First-principles data

Crystal  Space group  Case  Functional  Remark  E − E(Cm order, 58% unlike pairs) [meV/atom]
ordered TaSe0.75S1.25  Cm  Cm site ordering, fraction of unlike pairs = 50%  HISS+SOC  doubtful: it includes the strain energy of another functional's geometry  1.072